Simulation summary

Q: What does DFT-r2SCAN give for a neutral Si-on-C antisite (next to 1 Mo and 5 Ti) in Ti6Mo2SiC3 in C2 (24-atom cell, from the pure elements)?
A: The defect formation energy is 2.2 eV.

Q: What does optB88-vdW give for the point defect B_i^0 in orthorhombic Au4Mg4Ba3 in Immm, No. 71 (33-atom supercell, referenced to the pure elements) (remark: doubtful: it includes the strain energy of another functional's geometry)?
A: The defect formation energy is 1.9 eV.

Q: What does SevenNet-0 (machine-learned potential) give for a neutral Se vacancy (3-fold site) in Ti2Se3 in P21/m (30-atom cell, Se-rich)?
A: The defect formation energy is 2.7 eV.

Q: What does DFT-PBEsol give for the point defect v_Sr^0 in tetragonal Sn3AgAu4Sr2 in P-4m2, No. 115 (30-atom supercell, referenced to the pure elements)?
A: The defect formation energy is 3.3 eV.